Calculated properties

* a shorted capacitor of polar (Pca21) Hf0.5Zr0.5O2 (111) between Rh(111) electrodes, 10 cation planes thick, ordered alloy, fcc Rh strained to fit the film, abrupt single-domain model, polarization counted from cubic fluorite, planes counted from the interface that the polarization points away from: r2SCAN+rVV10 (remark: not checked against measurements) DOS(E_F) of cation plane 1 0.050 per eV per cation, DOS(E_F) of cation plane 2 0.0029 per eV per cation, DOS(E_F) of cation plane 3 0.00013 per eV per cation, DOS(E_F) of cation plane 4 8e-06 per eV per cation, DOS(E_F) of cation plane 5 4.7e-07 per eV per cation, DOS(E_F) of cation plane 6 5.3e-07 per eV per cation